Mg4Mo2O9 [C2/c, No. 15] by r2SCAN+U => hole effective mass mh* at 26° from [100] 11 mₑ, b-axis hole mass mh,b 14 mₑ, hole mass along an axis tilted 6° from [101] 24 mₑ
C2H4N5NaO6 [C2/c, No. 15] by r2SCAN+rVV10 => conduction-band effective mass 8.30 mₑ
ScIn4 [I4/m, No. 87] by DFT (r2SCAN) => main component Vzz of the EFG tensor at Sc 0.35 ×10²¹ V/m², quadrupole asymmetry parameter for scandium 0.00, unsigned quadrupole coupling constant (QCC) of Sc 1.85 MHz, highest zero-field quadrupole resonance frequency of the Sc nuclei 0.396 MHz, main component Vzz of the EFG tensor at In 9.92 ×10²¹ V/m², quadrupole asymmetry parameter for indium 0.55
NiIrAs [P4/nmm] by DFT (r2SCAN) => formation energy per atom -0.10 eV/atom